First-principles data

Q: What does TPSS give for Pb2SSe [P4/mmm] (under biaxial strain of +0.75% in the (001) plane)?
A: The strain-induced change in total energy is 1.370 meV per atom and the average in-plane normal stress (+ tensile, − compressive) is 1.027 GPa.

Task: estimate the r2SCAN+D3(BJ) result for S4SeTe3W4 [Cm].
Answer: minimum distance from W to its nearest neighbors 2.436 Å and distance from W to its farthest first-shell neighbor 2.701 Å

Q: What does PBEsol give for Au2CuSn4 [C2/m] (at 1 GPa)?
A: The atomic volume is 21.8 Å^3/atom.

Q: What does r2SCAN give for Ta4CrFe3 [I4/mmm] (I4/mmm order with 42% unlike pairs) (remark: doubtful)?
A: The relative energy vs. P4/mmm ordering is 5.708 meV per atom.

Task: estimate the SCAN result for CaCl6Hf [R-3] (remark: doubtful: it includes the strain energy of another functional's geometry).
Answer: E_f -2.35 eV per atom

Task: estimate the LDA result for Ge3Pd2 [P6_3/mmc].
Answer: density of electronic states g(E) within roughly 0.2 eV on either side of the Fermi level 0.355 states/eV per atom

Q: What does PET-OMAD-S (machine-learned potential) give for Al4As7B3 [R3m]?
A: The GH is 47.32 GPa, the VRH-averaged elastic modulus E is 119.2 GPa, the single-crystal elastic constant C11 is 139.9 GPa, the single-crystal elastic constant C12 is 45.29 GPa, the single-crystal elastic constant C13 is 46.96 GPa and the single-crystal elastic constant C33 is 194.5 GPa.

Q: What does optPBE-vdW give for FePbRuZr [F-43m]?
A: The bulk modulus K is 163 GPa.